ZrPt5Sb (P4/mmm, no. 123) was studied in DFT (r2SCAN), where its volume-specific absorption cross-section σ_abs/V of a small sphere in H₂O (400–700 nm) equals 8.8 μm²/μm³ and its volume-specific absorption cross-section σ_abs/V of a small sphere in H₂O (700–1350 nm) equals 3.9 μm²/μm³.
Within DFT (r2SCAN), Sc2Cu2Zn (Immm, no. 71) is found to have a volume-specific absorption cross-section σ_abs/V of a small sphere in H₂O (400–700 nm) of 27 μm²/μm³ and a volume-specific absorption cross-section σ_abs/V of a small sphere in H₂O (700–1350 nm) of 4.6 μm²/μm³.
TaRh6Ga5 (Cmmm, no. 65) was studied in DFT (r2SCAN), where its volume-specific absorption cross-section σ_abs/V of a small sphere in H₂O (400–700 nm) equals 11 μm²/μm³ and its volume-specific absorption cross-section σ_abs/V of a small sphere in H₂O (700–1350 nm) equals 5.2 μm²/μm³.
bcc Sn (Im-3m) was studied in DFT (r2SCAN), where its volume-specific absorption cross-section σ_abs/V of a small sphere in H₂O (400–700 nm) equals 3.4 μm²/μm³ and its volume-specific absorption cross-section σ_abs/V of a small sphere in H₂O (700–1350 nm) equals 1.1 μm²/μm³.
Within DFT (r2SCAN), Y3Rh9Si2Bi3 (P-62m, no. 189) is found to have a volume-specific absorption cross-section σ_abs/V of a small sphere in H₂O (400–700 nm) of 16 μm²/μm³ and a volume-specific absorption cross-section σ_abs/V of a small sphere in H₂O (700–1350 nm) of 4.8 μm²/μm³.
Within DFT (r2SCAN), Sr2MgPt4Sb3 (P-4m2, no. 115) is found to have a volume-specific absorption cross-section σ_abs/V of a small sphere in H₂O (400–700 nm) of 23 μm²/μm³ and a volume-specific absorption cross-section σ_abs/V of a small sphere in H₂O (700–1350 nm) of 8.5 μm²/μm³.
GdOs2Si2 (I4/mmm, no. 139) was studied in DFT (r2SCAN), where its volume-specific absorption cross-section σ_abs/V of a small sphere in H₂O (400–700 nm) equals 17 μm²/μm³ and its volume-specific absorption cross-section σ_abs/V of a small sphere in H₂O (700–1350 nm) equals 9.1 μm²/μm³.
Hf2Ni3Zn2 (R-3m, no. 166) was studied in DFT (r2SCAN), where its volume-specific absorption cross-section σ_abs/V of a small sphere in H₂O (400–700 nm) equals 15 μm²/μm³ and its volume-specific absorption cross-section σ_abs/V of a small sphere in H₂O (700–1350 nm) equals 5.1 μm²/μm³.
Na2HfReO6 (I4/m) was studied in DFT (r2SCAN), where its volume-specific absorption cross-section σ_abs/V of a small sphere in H₂O (400–700 nm) equals 1.1 μm²/μm³ and its volume-specific absorption cross-section σ_abs/V of a small sphere in H₂O (700–1350 nm) equals 29 μm²/μm³.
Sc4RhPd2Ag (R-3m, no. 166) was studied in DFT (r2SCAN), where its volume-specific absorption cross-section σ_abs/V of a small sphere in H₂O (400–700 nm) equals 29 μm²/μm³ and its volume-specific absorption cross-section σ_abs/V of a small sphere in H₂O (700–1350 nm) equals 6.4 μm²/μm³.
YNi2In3 (Cmcm, no. 63) was studied in DFT (r2SCAN), where its volume-specific absorption cross-section σ_abs/V of a small sphere in H₂O (400–700 nm) equals 15 μm²/μm³ and its volume-specific absorption cross-section σ_abs/V of a small sphere in H₂O (700–1350 nm) equals 4.6 μm²/μm³.
Within DFT (r2SCAN), Sc8Si3Te4S (R-3m) is found to have a volume-specific absorption cross-section σ_abs/V of a small sphere in H₂O (400–700 nm) of 15 μm²/μm³ and a volume-specific absorption cross-section σ_abs/V of a small sphere in H₂O (700–1350 nm) of 5.5 μm²/μm³.
delta′-niobium(III) nitride (P6_3/mmc, no. 194) was studied in DFT (r2SCAN), where its volume-specific absorption cross-section σ_abs/V of a small sphere in H₂O (400–700 nm) equals 6.7 μm²/μm³ and its volume-specific absorption cross-section σ_abs/V of a small sphere in H₂O (700–1350 nm) equals 2.8 μm²/μm³.
Within DFT (r2SCAN), SrAcB12 (Fm-3m, no. 225) is found to have a volume-specific absorption cross-section σ_abs/V of a small sphere in H₂O (400–700 nm) of 5.0 μm²/μm³ and a volume-specific absorption cross-section σ_abs/V of a small sphere in H₂O (700–1350 nm) of 25 μm²/μm³.
ThSi2-type erbium disilicide was studied in DFT (r2SCAN), where its volume-specific absorption cross-section σ_abs/V of a small sphere in H₂O (400–700 nm) equals 14 μm²/μm³ and its volume-specific absorption cross-section σ_abs/V of a small sphere in H₂O (700–1350 nm) equals 4.0 μm²/μm³.
SrAuZnGe2 (I-4m2, no. 119) was studied in DFT (r2SCAN), where its volume-specific absorption cross-section σ_abs/V of a small sphere in H₂O (400–700 nm) equals 12 μm²/μm³ and its volume-specific absorption cross-section σ_abs/V of a small sphere in H₂O (700–1350 nm) equals 8.8 μm²/μm³.
Within DFT (r2SCAN), MgAl5 (Amm2, no. 38) is found to have a volume-specific absorption cross-section σ_abs/V of a small sphere in H₂O (400–700 nm) of 2.3 μm²/μm³ and a volume-specific absorption cross-section σ_abs/V of a small sphere in H₂O (700–1350 nm) of 0.64 μm²/μm³.
Within DFT (r2SCAN), V4Al3 (I4/mmm, no. 139) is found to have a volume-specific absorption cross-section σ_abs/V of a small sphere in H₂O (400–700 nm) of 9.7 μm²/μm³ and a volume-specific absorption cross-section σ_abs/V of a small sphere in H₂O (700–1350 nm) of 4.3 μm²/μm³.
Ca2MgAl2 (Immm, no. 71) was studied in DFT (r2SCAN), where its volume-specific absorption cross-section σ_abs/V of a small sphere in H₂O (400–700 nm) equals 25 μm²/μm³ and its volume-specific absorption cross-section σ_abs/V of a small sphere in H₂O (700–1350 nm) equals 4.1 μm²/μm³.
Within r²SCAN+rVV10, Zn3InSb3 (R-3, no. 148) is found to have a volume-specific absorption cross-section σ_abs/V of a small sphere in H₂O (400–700 nm) of 11 μm²/μm³ and a volume-specific absorption cross-section σ_abs/V of a small sphere in H₂O (700–1350 nm) of 6.9 μm²/μm³.
ScPdPt2 (P4/mmm) was studied in DFT (r2SCAN), where its volume-specific absorption cross-section σ_abs/V of a small sphere in H₂O (400–700 nm) equals 8.2 μm²/μm³ and its volume-specific absorption cross-section σ_abs/V of a small sphere in H₂O (700–1350 nm) equals 4.7 μm²/μm³.
Ag4Zn3In (Immm, no. 71) was studied in DFT (r2SCAN), where its volume-specific absorption cross-section σ_abs/V of a small sphere in H₂O (400–700 nm) equals 10 μm²/μm³ and its volume-specific absorption cross-section σ_abs/V of a small sphere in H₂O (700–1350 nm) equals 2.9 μm²/μm³.
MgIr2Al (P4/mmm, no. 123) was studied in DFT (r2SCAN), where its volume-specific absorption cross-section σ_abs/V of a small sphere in H₂O (400–700 nm) equals 20 μm²/μm³ and its volume-specific absorption cross-section σ_abs/V of a small sphere in H₂O (700–1350 nm) equals 9.5 μm²/μm³.
Within DFT (r2SCAN), RhCuZn2 (I4/mmm) is found to have a volume-specific absorption cross-section σ_abs/V of a small sphere in H₂O (400–700 nm) of 23 μm²/μm³ and a volume-specific absorption cross-section σ_abs/V of a small sphere in H₂O (700–1350 nm) of 5.4 μm²/μm³.